DFT results

Task: estimate the r2SCAN meta-GGA result for Al₃Te₅ (1 0 0) (space group Pmma) (remark: may be polar).
Answer: γ_surf 0.6 J m-2

Q: What does r2SCAN meta-GGA give for Fe₈MnWTa₆Sb₈ (3 3 1) (space group F4̄3m)?
A: The γ_surf is 2.0 J m-2.